Simulation summary

- Pt2Si (platinum silicide) (I4/mmm), silicon-on-platinum-site plus platinum monovacancy pair: RPBE (remark: the same calculation in r2SCAN missed its lab check on diffusion in compounds; a lower path may exist) migration barrier (in the basal plane) 0.68 eV, activation energy of diffusion, formation plus migration (in the basal plane, stoichiometric crystal at 300 °C) 3.95 eV, migration barrier (along c) 1.01 eV, activation energy of diffusion, formation plus migration (along c, stoichiometric crystal at 300 °C) 4.28 eV
- beta-Ga2O3, carbon interstitial migration, path: the lowest for long-range travel along one line, charge +4: HSE (remark: not checked against measurements) migration barrier 1.44 eV
- diffusion of the Si vacancy along the (011) twin boundary in MnP-type NiSi: RPBE (remark: not checked against measurements) migration barrier (along [100]) 0.85 eV, migration barrier (along [01-1]) 1.01 eV, migration barrier in the easiest direction minus the bulk's -0.04 eV, migration barrier in the easiest direction minus the bulk's, plus the segregation energy -0.28 eV
- Al vacancy on the Al/Ru-terminated (211) surface of CsCl-type RuAl, ideal cut: GGA-PBEsol (remark: the same calculation in r2SCAN missed its lab check on pure metals' adatoms; its lowest form is Ru vacancy plus Ru on Al's site; a lower path may exist; this ideal face wouldn't be stable in equilibrium; uses lower magnetic states in which it wasn't relaxed) migration barrier (across [01-1]) 3.24 eV, activation energy of diffusion, formation plus migration (across [01-1], stoichiometric crystal at 300 °C) 3.41 eV, migration barrier counted from the lowest metastable state on its path (across [01-1]) 2.97 eV, saddle-point energy relative to the unreconstructed defect (across [01-1]) 1.99 eV
- Al3Sc intermetallic (Pm-3m), vacancy-mediated migration of lanthanum, on Al's site, paired with a vacancy of Al: optB86b-vdW on r²SCAN geometries (remark: not checked against measurements; activation energies built on it missed their lab check) migration barrier (in all three dimensions) 2.14 eV, top of the highest hop in which the guest moves (above the lowest guest-vacancy pair) 2.16 eV
- Si adatom on the MnP-type IrSi(011) surface with Si termination, ideal cut, lowest-energy termination: GGA-PBEsol (remark: the same calculation in r2SCAN missed its lab check on pure metals' adatoms; the perfect crystal would probably distort at 0 K; the crystal distorts easily, so it may depend on the cell) migration barrier (along [100]) 1.47 eV, migration barrier (across [100]) 0.54 eV
- diffusion of the interstitial H along the Σ5 (310)[001] symmetric tilt grain boundary in diamond-cubic Si, charge 0: DD-PBE0 (remark: not checked against measurements) migration barrier (along [1-30]) 0.55 eV
- CuAl2 intermetallic (I4/mcm), vacancy-mediated migration of palladium, on Al's site, paired with a vacancy of Al: PBEsol on r²SCAN geometries (remark: not checked against measurements; activation energies built on it missed their lab check) migration barrier (along [001]) 0.87 eV, upper bound on the migration barrier (in all three dimensions) 0.91 eV, top of the highest hop in which the guest moves (above the lowest guest-vacancy pair) 0.87 eV